Crystal  System  Theory  Remark  C_Q (e²qQ/h) of ¹⁷O [MHz]
a-InGaZnO₄ model prepared by cooling at 3 K/ps  O atom (bonded to 2 In and 1 Zn; 3.20 Å from the defect) at an O vacancy (charge 0; the missing O was bonded to 1 In and 2 Ga; nearest metals Ga at 1.7 Å, In at 1.9 Å, Ga at 2.4 Å, In at 3.3 Å and Ga at 3.4 Å)  LAK on r2SCAN geometries  such values missed their lab check; a learned potential made the glass  4.35